Pt2PdCa3 (Cmmm) by DFT (r2SCAN) → E_form -0.85 eV per atom